Computed values

Compound & System & Theory & Remark & C_Q (e²qQ/h) of ⁶⁷Zn [MHz] \\
\hline
amorphous InGaZnO4 of low density (5.53 g/cm³) & Zn atom (bonded to 5 O at 1.94 to 2.49 Å), defect-free, quenched sample 6 & HSE06 on r²SCAN geometries & such values missed their lab check; a learned potential made the glass & -18.3 \\